First-principles data

Q: What does ωB97X-D3(BJ) give for gaseous Al(N(CH3)2)I2?
A: The dipole moment is 2.12 D.

Q: What does ωB97X-D3(BJ) give for gaseous IrH2(SiH3)(CO)3?
A: The dipole moment is 2.31 D.

Task: estimate the ωB97M-V without VV10//ωB97X-D3(BJ) result for gaseous MoHF4 (name: tetrafluorohydridomolybdenum).
Answer: dipole moment 0.39 D

Q: What does ωB97M-V without VV10//ωB97X-D3(BJ) give for gaseous Ta(NtBu) (name: (tert-butylimido)tantalum)?
A: The dipole moment is 0.40 D.

Task: estimate the PBE0-D3(BJ) result for gaseous ZnHBr.
Answer: dipole moment 1.54 D, HOMO energy -8.37 eV, calculated HOMO-LUMO gap 7.66 eV, zero-point energy 19.2 kJ/mol, standard entropy at 298 K 256 J/(mol K) and harmonic wavenumber of the strongest infrared band 441 cm-1

Q: What does PBE0-D3(BJ) give for gaseous Cu(acac)(PF3) (acac: acetylacetonato)?
A: The dipole moment is 1.42 D, the HOMO energy is -6.66 eV, the calculated HOMO-LUMO gap is 5.47 eV, the zero-point energy is 323.7 kJ/mol, the standard entropy at 298 K is 515 J/(mol K) and the harmonic wavenumber of the strongest infrared band is 907 cm-1.

Q: What does PBE0-D3(BJ) give for gaseous MoO2Cl2(C2H4)?
A: The dipole moment is 1.63 D, the HOMO energy is -8.25 eV, the calculated HOMO-LUMO gap is 4.69 eV, the zero-point energy is 162.2 kJ/mol, the standard entropy at 298 K is 442 J/(mol K) and the harmonic wavenumber of the strongest infrared band is 1032 cm-1.

Q: What does scalar-relativistic r²SCAN give for a single gas-phase pair of neutral Cl and Tc atoms (lowest electronic state found, positive when Tc carries the partial positive charge)?
A: The dipole moment (1.2 Å apart) is -0.37 D, the dipole moment (1.3 Å apart) is 0.86 D, the dipole moment (1.4 Å apart) is 0.91 D, the dipole moment (1.5 Å apart) is 1.06 D, the dipole moment (1.6 Å apart) is 1.25 D and the dipole moment (1.8 Å apart) is 1.85 D.

Task: estimate the PBE0-D3(BJ) result for gaseous In(NEt2).
Answer: dipole moment 0.19 D, HOMO energy -5.52 eV, calculated HOMO-LUMO gap 4.35 eV, zero-point energy 359.5 kJ/mol, standard entropy at 298 K 377 J/(mol K) and harmonic wavenumber of the strongest infrared band 2934 cm-1

Q: What does PBE0-D3(BJ) give for gaseous SnCl4?
A: The dipole moment is 0.00 D, the HOMO energy is -9.78 eV, the calculated HOMO-LUMO gap is 6.59 eV, the zero-point energy is 12.7 kJ/mol, the standard entropy at 298 K is 364 J/(mol K) and the harmonic wavenumber of the strongest infrared band is 403 cm-1.

Q: What does scalar-relativistic r²SCAN give for a single gas-phase pair of neutral Mo and Ir atoms (lowest electronic state found, positive when Ir carries the partial positive charge)?
A: The dipole moment (0.35 Å apart) is 0.80 D, the dipole moment (0.4 Å apart) is -5.32 D, the dipole moment (0.45 Å apart) is -2.47 D, the dipole moment (0.5 Å apart) is -1.53 D, the dipole moment (0.6 Å apart) is -3.64 D and the dipole moment (0.7 Å apart) is 1.05 D.

Task: estimate the PBE0-D3(BJ) result for gaseous GaMe2(iPr-amd) (iPr-amd: N,N'-diisopropylacetamidinato).
Answer: dipole moment 2.87 D, HOMO energy -5.93 eV, calculated HOMO-LUMO gap 5.59 eV, zero-point energy 829.5 kJ/mol, standard entropy at 298 K 591 J/(mol K) and harmonic wavenumber of the strongest infrared band 1590 cm-1

Task: estimate the rev-vdW-DF2 result for gaseous Ti(C5Me5)2(OtBu) (from the crystal with space group P21/c, 4 formula units per primitive cell).
Answer: dipole moment 0.48 D, mean Ti-O bond length 1.866 Å and mean Ti-C bond length 2.432 Å

Q: What does PBE0-D3(BJ) give for gaseous [La(NCO)3]2?
A: The dipole moment is 0.01 D, the HOMO energy is -8.47 eV, the calculated HOMO-LUMO gap is 6.51 eV, the zero-point energy is 206.5 kJ/mol, the standard entropy at 298 K is 689 J/(mol K) and the harmonic wavenumber of the strongest infrared band is 2302 cm-1.

Q: What does rev-vdW-DF2 give for gaseous Ga(C13H35N3Si3)Cl (C13H35N3Si3 has SMILES C[Si](C)(C)[N-]CCN(CC[N-][Si](C)(C)C)[Si](C)(C)C) (from the crystal with space group P21/c, 4 formula units per primitive cell, hypothetical packing copied from the Al analogue)?
A: The dipole moment is 5.35 D, the mean Ga-Cl bond length is 2.209 Å and the mean Ga-N bond length is 1.964 Å.

Task: estimate the ωB97M-V without VV10//ωB97X-D3(BJ) result for gaseous Hf(CH2Ph)Cl3 (name: (benzyl)trichlorohafnium).
Answer: dipole moment 3.78 D

Task: estimate the ωB97M-V without VV10//ωB97X-D3(BJ) result for gaseous OPh (name: phenoxyl radical).
Answer: dipole moment 3.96 D

Q: What does scalar-relativistic r²SCAN give for a single gas-phase pair of neutral Hg and Tl atoms (lowest electronic state found, positive when Tl carries the partial positive charge)?
A: The dipole moment (0.45 Å apart) is -0.15 D, the dipole moment (0.5 Å apart) is 0.26 D, the dipole moment (0.6 Å apart) is 0.49 D, the dipole moment (0.7 Å apart) is 0.48 D, the dipole moment (0.8 Å apart) is 0.51 D and the dipole moment (0.9 Å apart) is 0.52 D.

Q: What does rev-vdW-DF2 give for gaseous Al(C14H22N5)(Me)2 (C14H22N5 has SMILES Cc1cc(C)n(CC[N-]CCn2nc(C)cc2C)n1) (from the crystal with space group P21/c, 4 formula units per primitive cell)?
A: The dipole moment is 3.89 D, the mean Al-N bond length is 1.935 Å and the mean Al-C bond length is 1.984 Å.

Q: What does ωB97M-V without VV10//ωB97X-D3(BJ) give for gaseous Al(tBu) (name: (tert-butyl)aluminium)?
A: The dipole moment is 0.35 D.

Task: estimate the ωB97M-V without VV10//ωB97X-D3(BJ) result for gaseous SiH3(OCH2CF3) (name: (2,2,2-trifluoroethoxy)silane).
Answer: dipole moment 1.80 D

Task: estimate the scalar-relativistic r²SCAN result for an isolated pair of neutral He and Ni atoms (lowest electronic state found, positive if the Ni end is positive).
Answer: dipole moment (0.6 Å apart) 2.11 D, dipole moment (0.7 Å apart) 1.99 D, dipole moment (0.8 Å apart) 1.77 D, dipole moment (0.9 Å apart) 1.51 D, dipole moment (1 Å apart) 1.23 D and dipole moment (1.1 Å apart) 0.96 D

Q: What does scalar-relativistic r²SCAN give for a single gas-phase pair of neutral Si and Rh atoms (lowest electronic state found, positive when Rh carries the partial positive charge)?
A: The dipole moment (1.8 Å apart) is 0.38 D and the dipole moment (2 Å apart) is 0.60 D.

Task: estimate the ωB97M-V without VV10//ωB97X-D3(BJ) result for gaseous BiI (name: bismuth monoiodide).
Answer: dipole moment 2.32 D

Q: What does ωB97M-V without VV10//ωB97X-D3(BJ) give for gaseous SnH3(SMe) (name: trihydrido(methanethiolato)tin)?
A: The dipole moment is 1.42 D.

Q: What does scalar-relativistic r²SCAN give for a single gas-phase pair of neutral S and Sc atoms (lowest electronic state found, positive when Sc carries the partial positive charge)?
A: The dipole moment (0.15 Å apart) is -0.69 D, the dipole moment (0.2 Å apart) is -0.27 D, the dipole moment (0.25 Å apart) is 2.11 D, the dipole moment (0.3 Å apart) is -0.01 D, the dipole moment (0.35 Å apart) is -0.84 D and the dipole moment (0.4 Å apart) is 6.32 D.

Task: estimate the PBE0-D3(BJ) result for gaseous Li(OAc).
Answer: dipole moment 3.32 D, HOMO energy -7.39 eV, calculated HOMO-LUMO gap 6.69 eV, zero-point energy 136.3 kJ/mol, standard entropy at 298 K 306 J/(mol K) and harmonic wavenumber of the strongest infrared band 1600 cm-1

Task: estimate the rev-vdW-DF2 result for gaseous InC9H23N2O, the monomer of In2(C7H17N2O)2(Me)4 (C7H17N2O has SMILES CN(C)CC([O-])CN(C)C) (from the crystal with space group P-1, 1 formula unit per primitive cell, an ordered model of a disordered crystal).
Answer: dipole moment 4.40 D and lowest harmonic wavenumber 18 cm-1

Task: estimate the PBE0-D3(BJ) result for gaseous MgCp2(py) (py: pyridine).
Answer: dipole moment 6.48 D, HOMO energy -5.50 eV, calculated HOMO-LUMO gap 3.68 eV, zero-point energy 676.7 kJ/mol, standard entropy at 298 K 527 J/(mol K) and harmonic wavenumber of the strongest infrared band 783 cm-1

Task: estimate the scalar-relativistic r²SCAN result for an isolated pair of neutral S and Cr atoms (lowest electronic state found, positive if the Cr end is positive).
Answer: dipole moment (1.8 Å apart) 3.71 D and dipole moment (2 Å apart) 4.58 D

Task: estimate the ωB97M-V without VV10//ωB97X-D3(BJ) result for gaseous Rh(C2H4)2 (name: bis(ethylene)rhodium).
Answer: dipole moment 0.00 D

Q: What does scalar-relativistic r²SCAN give for a single gas-phase pair of neutral V and Sb atoms (lowest electronic state found, positive when Sb carries the partial positive charge)?
A: The dipole moment (0.25 Å apart) is 0.21 D, the dipole moment (0.3 Å apart) is 1.99 D, the dipole moment (0.35 Å apart) is 2.01 D, the dipole moment (0.4 Å apart) is 0.77 D, the dipole moment (0.45 Å apart) is -0.08 D and the dipole moment (0.5 Å apart) is -4.81 D.